{"formula": "YTe2", "case": "slab model of the (100) surface, with a thickness of about 11 Å", "xc": "GGA-PBEsol", "remark": "doubtful", "D(E) averaged from about 0.2 eV below to about 0.2 eV above EF [states/eV per atom]": 0.395}
{"formula": "VWMo2Si8", "sg": "Cmm2", "case": "(010) surface, 11.7 Å film", "xc": "MGGAC", "D(E) averaged from about 0.2 eV below to about 0.2 eV above EF [states/eV per atom]": 0.450}